DFT results

threefold-coordinated Si with a dangling bond and three Si neighbours near the interface of SiO₂ with Si₀.₇₅Ge₀.₂₅(001) pseudomorphically strained to Si, 0.8 Å into the Si0.75Ge0.25 from interface 2, total charge 0, reaction: Si• + HF → Si-F + H by HSE06 (remark: one path at one site in one model; not checked against measurements) → reaction energy from isolated reactants to isolated products 0.45 eV